{"compound": "SnZnS₂", "system": "ultrathin sheet", "method": "r²SCAN+rVV10", "remark": "doubtful", "electron affinity (EA) [eV]": 3.22}